reactant complex of the gas-phase protolysis Co(tmeda)Cl2 + HCOOH → Co(tmeda)(HCOO)Cl + HCl, quartet; tmeda: tetramethylethylenediamine; ωB97X-D3(BJ); ΔS(298 K, 1 bar) relative to separated reactants -167.1 J/(mol K); Hirshfeld fragment charge (first reactant) -0.03 e; fragment spin population of reactant 1 2.97